With r2SCAN, we obtain for monoclinic Zr<sub>6</sub>N<sub>5</sub> [C2/m] a closest atom–atom distance of 2.222 angstrom.
With r2SCAN, we obtain for monoclinic Ir<sub>2</sub>Sn<sub>3</sub> [C2/c] a closest atom–atom distance of 2.611 angstrom.
With r2SCAN, we obtain for SrGeSe3 [C2/m] a closest atom–atom distance of 2.312 angstrom.
With r2SCAN, we obtain for NaAuI3 [C2/m] a closest atom–atom distance of 2.609 angstrom.